First-principles data

According to DFT-HSE06, substitutional Al on the Mg site (AlMg) in ordered Mg0.5Zn0.5O (Pmc21, no. 26) (chemically ordered alloy) has a distance from the Al atom to its nearest neighbour, O (charge +1) of 1.79 Å and a displacement of the Al atom from the lattice site (charge +1) of 0.02 Å.